{"formula": "NbGa3(101) on CaBr2(010)", "xc": "r²SCAN+rVV10", "remark": "this method failed a lab check: work of separation", "work of separation [J/m²]": 0.62}
{"formula": "K(110) on ScB2(10−11) (aluminium diboride structure)", "xc": "r²SCAN+rVV10", "work of separation [J/m²]": 0.88, "work of adhesion (at most twice the metal's surface energy) [J/m²]": 0.26, "contact angle [degrees]": 0, "spacing [Å]": 2.76}
{"formula": "Ge(100) on KLaTe2(01-12)", "xc": "r²SCAN+rVV10", "work of separation [J/m²]": 1.01, "shortest distance across [Å]": 2.62, "interface dipole [eV]": -0.05}
{"formula": "c-BN(100) on Li3TaO4(001)", "xc": "r²SCAN+rVV10", "work of separation [J/m²]": 1.96, "shortest distance across [Å]": 1.39, "interface dipole [eV]": 1.59}
{"formula": "ZrRu(100) on top of Ca2Ta2O7(100)", "xc": "r²SCAN+rVV10 with HSE06 band edges", "remark": "this method failed a lab check: a barrier's change between two metals on one substrate", "electron barrier [eV]": 0.66, "hole barrier [eV]": 3.05}
{"formula": "CuPd(110) on LaAlO3(10−10) (rhombohedral perovskite structure)", "xc": "r²SCAN+rVV10", "spacing [Å]": 1.30}
{"formula": "P3121 Te(10-10) on R-3m RbDyS2(10-14)", "xc": "r²SCAN+rVV10 with HSE06 band edges", "remark": "4f levels left out", "valence offset (film less substrate) [eV]": 1.14, "conduction offset (film less substrate) [eV]": -1.59}
{"formula": "Be substituting for Ga at the InAs/GaSb(001) heterointerface", "case": "1.33 x 10^14 cm^-2", "xc": "DFT (r2SCAN)", "segregation energy (from the interior of GaSb) [eV]": -0.04}
{"formula": "4H-SiC/amorphous SiZnO3 interface", "xc": "dielectric-dependent PBE0", "remark": "a learned potential made the glass", "calculated insulator gap [eV]": 6.405}
{"formula": "Ba0.5Sr0.5Zr0.25Hf0.75O3/BiScO3, (001) orientation, at the in-plane lattice constant of BiScO3", "xc": "a dielectric-dependent hybrid+SOC", "hole barrier from the first layer into the second [eV]": -1.341, "calculated first layer's gap [eV]": 5.897, "calculated second layer's gap [eV]": 3.488}
{"formula": "PtSi(100) on ilmenite-type CaSnO3(01-12)", "xc": "r²SCAN+rVV10", "remark": "this method failed a lab check: work of separation", "work of separation [J/m²]": 1.68}
{"formula": "RuAl(110)/SrF2(110) (fluorite type)", "xc": "r²SCAN+rVV10", "spacing [Å]": 2.34}
{"formula": "F-43m GaAs(111)B on Fddd RuGa2(001)", "xc": "r²SCAN+rVV10", "work of separation [J/m²]": 1.55, "shortest distance across [Å]": 2.39, "interface dipole [eV]": -0.11}
{"formula": "SrSn(111) on TiIr3(110)", "xc": "r²SCAN+rVV10", "work of separation [J/m²]": 3.06, "shortest distance across [Å]": 2.61, "contact potential [eV]": -1.30}
{"formula": "TiSi/O-terminated diamond(111)", "xc": "r²SCAN with HSE06 band edges", "remark": "this method failed its lab check", "electron barrier [eV]": 3.25, "hole barrier [eV]": 2.05}
{"formula": "ScGa/ZnTe(110)", "xc": "r²SCAN with HSE06 band edges", "remark": "this method failed its lab check", "electron barrier [eV]": 0.85, "hole barrier [eV]": 1.11}
{"formula": "P63/mmc K3Sb(10-10) on F-43m GaSb(110)", "xc": "r²SCAN+rVV10", "work of separation [J/m²]": 0.52, "shortest distance across [Å]": 2.72, "interface dipole [eV]": -1.92}
{"formula": "CaMnO3(001)/CeO2(110) junction", "xc": "r²SCAN+rVV10 with HSE06 band edges", "valence offset (film less substrate) [eV]": -0.34, "conduction offset (film less substrate) [eV]": -1.90}
{"formula": "Ga0.9375In0.0625N/Ga0.4375Al0.5625N, (0001) orientation, at the in-plane lattice constant of ZnO", "xc": "HSE06+SOC", "remark": "this method failed a lab check: barrier for holes", "hole barrier from the first layer into the second [eV]": 0.264}
{"formula": "Ru3W in contact with amorphous HfO2", "xc": "DFT (r2SCAN)", "remark": "a learned potential made the glass; this method failed a lab check: effective work function on HfO₂", "effective work function [eV]": 4.327}
{"formula": "Rh2P(110) on TaN(10-11) [P-62m]", "xc": "r²SCAN+rVV10", "work of separation [J/m²]": 2.88, "shortest distance across [Å]": 1.99, "contact potential [eV]": 0.83}
{"formula": "substitutional In impurity (Ge or Si site) at the SiO2/Si0.5Ge0.5(001) interface", "case": "1.62 x 10^14 cm^-2", "xc": "DFT (r2SCAN)", "remark": "energies inside the insulator are largely the cost of charging the slab; an idealized interface; this method failed its lab check", "energy relative to the main interface site (in place of Ge, in the interior of Si0.5Ge0.5) [eV]": 0.27, "energy relative to the main interface site (in place of Si, in the interior of Si0.5Ge0.5) [eV]": 0.19, "energy relative to the main interface site (in place of Si, in the sixth atomic layer of Si0.5Ge0.5) [eV]": 0.14, "energy relative to the main interface site (in place of Si, in the third atomic layer of Si0.5Ge0.5) [eV]": 0.00, "energy relative to the main interface site (in place of Ge, in the third atomic layer of Si0.5Ge0.5) [eV]": 0.06, "energy relative to the main interface site (in place of Si, in the second atomic layer of Si0.5Ge0.5) [eV]": 0.24}
{"formula": "Sb(0001) on top of Ta3N5(110)", "xc": "r²SCAN+rVV10 with HSE06 band edges", "remark": "this method failed a lab check: a barrier's change between two metals on one substrate", "electron barrier [eV]": 0.66, "hole barrier [eV]": 1.57}
{"formula": "Si0.125Ge0.875/GaP0.875Sb0.125 on Si0.125Ge0.875(110)", "xc": "HSE06+SOC", "remark": "this method failed a lab check: barrier for electrons", "electron barrier from the first layer into the second [eV]": 0.212}
{"formula": "GaSb(110)/InP(110) junction", "xc": "r²SCAN+rVV10 with HSE06 band edges", "remark": "this method missed its lab check", "conduction offset (film less substrate) [eV]": 0.31}
{"formula": "Pd/CdTe(110)", "xc": "DFT (r2SCAN)", "interface energy [J/m²]": 0.02}
{"formula": "crystalline Re3Hf in contact with amorphous ZrO2, with 4.5 interfacial O atoms per nm²", "xc": "DFT (r2SCAN)", "remark": "a learned potential made the glass", "work function of the parted electrode [eV]": 4.650, "unrelaxed work of separation [J/m²]": 3.653}
{"formula": "ferroelectric orthorhombic HfO2(110)/GaAs(110) junction", "expt.": "the interface of HfO2 with GaAs: valence band offset 2.85 eV (GaAs's edge is the higher, photoemission), conduction band offset 1.9 eV (in size)", "xc": "r²SCAN+rVV10 with HSE06 band edges", "valence offset (film less substrate) [eV]": -3.61, "conduction offset (film less substrate) [eV]": 1.13}
{"formula": "TaAs(103) on top of Sb2AsS2(20-1)", "xc": "r²SCAN+rVV10 with HSE06 band edges", "remark": "this method failed a lab check: a barrier's change between two metals on one substrate", "electron barrier [eV]": 0.52, "hole barrier [eV]": 0.09}
{"formula": "TiIr3(100) on top of Ba2PdF6(100)", "xc": "r²SCAN+rVV10 with HSE06 band edges", "remark": "this method failed a lab check: a barrier's change between two metals on one substrate", "electron barrier [eV]": 1.06, "hole barrier [eV]": 2.97}
{"formula": "MgTe0.375S0.625/Hg0.375Cd0.625S0.9375Se0.0625, (001) orientation, at the in-plane lattice constant of InP", "xc": "HSE06+SOC", "electron barrier from the first layer into the second [eV]": -1.849, "hole barrier from the first layer into the second [eV]": 0.447, "calculated first layer's gap [eV]": 2.732, "calculated second layer's gap [eV]": 1.330}
{"formula": "amorphous Ge2Ta2O9 on GaN", "xc": "dielectric-dependent PBE0", "remark": "a learned potential made the glass", "calculated insulator gap [eV]": 6.459}